{"compound": "amorphous ternary oxide containing indium and zinc in a mole ratio of 5 to 1", "system": "O atom (neighbours Zn at 1.99 Å (which has 4 O), In at 2.17 Å (6 O), In at 2.22 Å (5 O), In at 2.23 Å (6 O)), quenched, defect-free, sample ID 3, 1 eV broadening applied, energy calibrant: measured ZnO peak", "method": "r2SCAN with half a core hole", "remark": "such values missed their lab check; a learned potential made the glass", "onset of the O K-edge absorption (where the cross-section reaches 0.25 Mb) [eV]": 531.46, "centroid of the O K-edge absorption (over 528 to 548 eV) [eV]": 538.38, "peak energy of the O K-edge absorption (1st of 2 peaks) [eV]": 534.1, "peak energy of the O K-edge absorption (2nd of 2 peaks) [eV]": 538.5}
{"compound": "InGaZnO4 (amorphous, low density, 4.75 g/cm³)", "system": "O atom (neighbours Zn at 1.98 Å (which has 4 O), In at 2.10 Å (4 O), Zn at 2.11 Å (4 O), In at 2.17 Å (5 O); 2.49 Å from the defect) at an O vacancy (charge +2; the missing O was bonded to 1 In, 1 Ga and 1 Zn; nearest metals Ga at 2.1 Å, In at 2.5 Å, Zn at 2.5 Å, In at 3.3 Å and Ga at 3.4 Å), broadened by 1 eV, energy scale aligned to the experimental peak of ZnO", "method": "r2SCAN with a full core hole", "remark": "such values missed their lab check; a learned potential made the glass", "onset of the O K-edge absorption (where the cross-section reaches 0.25 Mb) [eV]": 531.66, "centroid of the O K-edge absorption (over 528 to 548 eV) [eV]": 538.43, "peak energy of the O K-edge absorption (1st of 3 peaks) [eV]": 533.9, "peak energy of the O K-edge absorption (2nd of 3 peaks) [eV]": 538.9, "peak energy of the O K-edge absorption (3rd of 3 peaks) [eV]": 543.5}
{"compound": "amorphous ternary oxide containing indium and zinc in a mole ratio of 1 to 5", "system": "O atom (neighbours Zn at 1.91 Å (which has 4 O), In at 2.08 Å (6 O), In at 2.13 Å (6 O)), quenched, defect-free, sample ID 5, 1 eV broadening applied, energy calibrant: measured ZnO peak", "method": "r2SCAN with a full core hole", "remark": "such values missed their lab check; a learned potential made the glass", "onset of the O K-edge absorption (where the cross-section reaches 0.25 Mb) [eV]": 531.49, "centroid of the O K-edge absorption (over 528 to 548 eV) [eV]": 538.29, "peak energy of the O K-edge absorption (1st of 3 peaks) [eV]": 533.1, "peak energy of the O K-edge absorption (2nd of 3 peaks) [eV]": 537.7, "peak energy of the O K-edge absorption (3rd of 3 peaks) [eV]": 543.8}
{"compound": "amorphous Ga-Zn oxide (Ga:Zn = 1:5)", "system": "O atom (neighbours Ga at 1.87 Å (which has 4 O), Ga at 1.90 Å (4 O), Ga at 1.92 Å (4 O)), defect-free, quenched sample 7, 1 eV broadening, energy scale calibrated to ZnO's measured peak", "method": "r2SCAN with a full core hole", "remark": "such values missed their lab check; a learned potential made the glass", "onset of the O K-edge absorption (where the cross-section reaches 0.25 Mb) [eV]": 532.63, "centroid of the O K-edge absorption (over 528 to 548 eV) [eV]": 538.80, "peak energy of the O K-edge absorption (1st of 3 peaks) [eV]": 534.4, "peak energy of the O K-edge absorption (2nd of 3 peaks) [eV]": 540.1, "peak energy of the O K-edge absorption (3rd of 3 peaks) [eV]": 544.0}
{"compound": "amorphous ternary oxide containing gallium and zinc in a mole ratio of 5 to 1", "system": "O atom (neighbours Ga at 1.89 Å (which has 4 O), Ga at 1.91 Å (5 O), Ga at 2.05 Å (5 O); 2.55 Å from the defect) at an O vacancy (charge +2; the missing O was bonded to 3 Ga and 1 Zn; nearest metals Ga at 1.9 Å, Ga at 2.3 Å, Zn at 2.5 Å, Ga at 2.8 Å and Ga at 3.0 Å), broadened by 1 eV, energy scale aligned to the experimental peak of ZnO", "method": "r2SCAN with a full core hole", "remark": "such values missed their lab check; a learned potential made the glass; includes a lasting rearrangement of the glass", "onset of the O K-edge absorption (where the cross-section reaches 0.25 Mb) [eV]": 532.59, "centroid of the O K-edge absorption (over 528 to 548 eV) [eV]": 538.47, "peak energy of the O K-edge absorption (1st of 3 peaks) [eV]": 534.3, "peak energy of the O K-edge absorption (2nd of 3 peaks) [eV]": 536.6, "peak energy of the O K-edge absorption (3rd of 3 peaks) [eV]": 547.0}
{"compound": "amorphous In-Ga-Zn oxide (In:Ga:Zn = 4:1:1)", "system": "O atom (neighbours In at 2.17 Å (which has 6 O), In at 2.19 Å (6 O), In at 2.35 Å (6 O), In at 2.40 Å (5 O); 3.86 Å from the defect) at an O vacancy (charge 0; the missing O was bonded to 4 In; nearest metals In at 1.8 Å, In at 2.0 Å, In at 2.4 Å, In at 2.7 Å and In at 3.6 Å), 1 eV broadening, energy scale calibrated to ZnO's measured peak", "method": "LAK with a full core hole on r2SCAN geometries", "remark": "such values missed their lab check; a learned potential made the glass; it may ionize in a larger cell", "onset of the O K-edge absorption (where the cross-section reaches 0.25 Mb) [eV]": 531.22, "centroid of the O K-edge absorption (over 528 to 548 eV) [eV]": 537.49, "peak energy of the O K-edge absorption (1st of 2 peaks) [eV]": 533.2, "peak energy of the O K-edge absorption (2nd of 2 peaks) [eV]": 536.9}
{"compound": "non-crystalline In–Ga–Zn oxide with [In]:[Ga]:[Zn] = 5:1:3", "system": "O atom (of those within 4 Å) whose 1s level changes most at an O vacancy (charge +2)", "method": "LAK with a full core hole on r2SCAN geometries", "remark": "such values missed their lab check; a learned potential made the glass; some sites aren't minima in HSE06; some sites include a lasting rearrangement of the glass", "onset of the O K-edge absorption (where the cross-section reaches 0.25 Mb, with 1 eV broadening, calibrated to ZnO's measured peak, mean over 27 sites) [eV]": 531.45, "onset of the O K-edge absorption (where the cross-section reaches 0.25 Mb, with 1 eV broadening, calibrated to ZnO's measured peak, lowest of 27 sites) [eV]": 530.90, "onset of the O K-edge absorption (where the cross-section reaches 0.25 Mb, with 1 eV broadening, calibrated to ZnO's measured peak, highest of 27 sites) [eV]": 532.17, "scatter (1σ) of the onset of the O K-edge absorption (over 27 sites) [eV]": 0.37, "onset of the O K-edge absorption (where the cross-section reaches 0.25 Mb, with 1 eV broadening, calibrated to ZnO's measured peak, mean over the 6 sites where it's bonded to 2 In and 2 Zn) [eV]": 531.18, "onset of the O K-edge absorption (where the cross-section reaches 0.25 Mb, with 1 eV broadening, calibrated to ZnO's measured peak, mean over the 5 sites where it's bonded to 3 In and 1 Zn) [eV]": 531.52}
{"compound": "amorphous ternary oxide containing indium and gallium in a mole ratio of 2 to 1", "system": "O atom (neighbours In at 2.06 Å (which has 5 O), In at 2.15 Å (6 O), In at 2.20 Å (6 O), In at 2.36 Å (6 O)), quenched, defect-free, sample ID 3, 1 eV broadening applied, energy calibrant: measured ZnO peak", "method": "r2SCAN with half a core hole", "remark": "such values missed their lab check; a learned potential made the glass", "onset of the O K-edge absorption (where the cross-section reaches 0.25 Mb) [eV]": 531.20, "centroid of the O K-edge absorption (over 528 to 548 eV) [eV]": 538.37, "peak energy of the O K-edge absorption (1st of 3 peaks) [eV]": 533.0, "peak energy of the O K-edge absorption (2nd of 3 peaks) [eV]": 535.2, "peak energy of the O K-edge absorption (3rd of 3 peaks) [eV]": 539.0}
{"compound": "amorphous In2O3", "system": "O atom (neighbours In at 2.15 Å (which has 5 O), In at 2.16 Å (6 O), In at 2.25 Å (4 O), In at 2.34 Å (5 O); 2.33 Å from the defect) at an O vacancy (charge 0; the missing O was bonded to 4 In; nearest metals In at 1.7 Å, In at 2.2 Å, In at 2.3 Å, In at 2.6 Å and In at 3.8 Å), broadened by 1 eV, energy scale aligned to the experimental peak of ZnO", "method": "r2SCAN with half a core hole", "remark": "such values missed their lab check; a learned potential made the glass; it may ionize in a larger cell; includes a lasting rearrangement of the glass", "onset of the O K-edge absorption (where the cross-section reaches 0.25 Mb) [eV]": 530.73, "centroid of the O K-edge absorption (over 528 to 548 eV) [eV]": 537.79, "peak energy of the O K-edge absorption (1st of 2 peaks) [eV]": 533.8, "peak energy of the O K-edge absorption (2nd of 2 peaks) [eV]": 539.2}
{"compound": "non-crystalline In–Ga–Zn oxide with [In]:[Ga]:[Zn] = 1:1:2", "system": "O atom (neighbours Ga at 1.86 Å (which has 4 O), Zn at 1.97 Å (4 O), Zn at 2.10 Å (4 O), In at 2.39 Å (6 O)), quenched, defect-free, sample ID 7, 1 eV broadening applied, energy calibrant: measured ZnO peak", "method": "r2SCAN with a full core hole", "remark": "such values missed their lab check; a learned potential made the glass", "onset of the O K-edge absorption (where the cross-section reaches 0.25 Mb) [eV]": 532.70, "centroid of the O K-edge absorption (over 528 to 548 eV) [eV]": 538.40, "peak energy of the O K-edge absorption (1st of 2 peaks) [eV]": 534.4, "peak energy of the O K-edge absorption (2nd of 2 peaks) [eV]": 546.1}
{"compound": "amorphous In-Ga-Zn oxide (In:Ga:Zn = 2:3:1)", "system": "O atom (neighbours In at 2.08 Å (which has 5 O), Ga at 2.11 Å (5 O), In at 2.14 Å (5 O), Zn at 2.14 Å (4 O); 2.79 Å from the defect) at an O vacancy (charge +2; the missing O was bonded to 1 In, 1 Ga and 1 Zn; nearest metals Zn at 2.3 Å, In at 2.4 Å, Ga at 2.6 Å, In at 3.0 Å and In at 3.2 Å), 1 eV broadening, energy scale calibrated to ZnO's measured peak", "method": "r2SCAN with half a core hole", "remark": "such values missed their lab check; a learned potential made the glass; includes a lasting rearrangement of the glass", "onset of the O K-edge absorption (where the cross-section reaches 0.25 Mb) [eV]": 531.06, "centroid of the O K-edge absorption (over 528 to 548 eV) [eV]": 538.48, "peak energy of the O K-edge absorption (1st of 2 peaks) [eV]": 532.9, "peak energy of the O K-edge absorption (2nd of 2 peaks) [eV]": 539.4}
{"compound": "non-crystalline In–Ga–Zn oxide with [In]:[Ga]:[Zn] = 3:1:2", "system": "O atom (neighbours In at 2.07 Å (which has 6 O), In at 2.13 Å (6 O), In at 2.15 Å (6 O)), quenched, defect-free, sample ID 5, 1 eV broadening applied, energy calibrant: measured ZnO peak", "method": "r2SCAN with half a core hole", "remark": "such values missed their lab check; a learned potential made the glass", "onset of the O K-edge absorption (where the cross-section reaches 0.25 Mb) [eV]": 531.12, "centroid of the O K-edge absorption (over 528 to 548 eV) [eV]": 538.07, "peak energy of the O K-edge absorption (1st of 4 peaks) [eV]": 533.0, "peak energy of the O K-edge absorption (2nd of 4 peaks) [eV]": 534.6, "peak energy of the O K-edge absorption (3rd of 4 peaks) [eV]": 537.7, "peak energy of the O K-edge absorption (4th of 4 peaks) [eV]": 539.6}